Computed values

Pd6 Pt2 Zr1 (space group Immm) / AM05 (remark: doubtful: it includes the strain energy of another functional's geometry) / excess enthalpy over a mechanical mixture of I4/mmm ZrPt8 and I4/mmm ZrPd8: -6.161 meV per atom